Calculated properties

[r²SCAN+rVV10] TaSbF (P3m1): density of states within about 0.2 eV of the Fermi level = 0.353 states/eV per atom, mean Fermi velocity = 6.158 10⁵ m/s